Computed values

formula & case & functional & electron affinity χ [eV] & measured \\
\hline
WZ GaAs(10$\bar{1}$0) & 3.5-Å-thick slab & DFT-PBE & 3.52 & GaAs (F-43m): electron affinity 4 eV \\